Simulation summary

* aqueous [Co(C10H12N2O8)(OH)]³⁻, distorted octahedral, quartet, ligand bound by 2 amine N and 3 carboxyl O; ligand, in any protonation state: ethylenediaminetetraacetate: B3LYP-D4/C-PCM with no outer waters shortest Co–ligand bond distance among the carboxyl O donors 2.137 Å, longest bonded Co–O(carboxy) distance 2.216 Å, shortest Co–N bond length to the ligand's amine N donors 2.234 Å, longest Co–N(amine) distance of the ligand 2.250 Å, Co–OH distance 1.986 Å